Calculated properties

Q: What does LDA give for a (100)-oriented surface of CaMgGa$_{3}$ [I$\bar{4}$m2] (8.5 Å film)?
A: The calculated E$_{g}$ is 0.0 eV.

Task: estimate the SG4 result for a neutral nickel vacancy defect (Vac$_{Ni}$) in La$_{2}$NiN$_{2}$ [I4/mmm] (25-atom cell).
Answer: electronic DOS in a window of about ±0.4 eV centered on the Fermi energy 0.415 states/eV per atom

Q: What does r2SCAN+D3(BJ)-ATM give for a (100)-oriented surface of β-lanthanum disulfide (12.1 Å film)?
A: The calculated E$_{g}$ is 0.8 eV.

Task: estimate the HSE06 result for Cs$_{2}$BaCd$_{2}$Se$_{4}$ [C2/m].
Answer: a-axis length 17.50 Å, unit-cell parameter b 4.542 Å and c 8.737 Å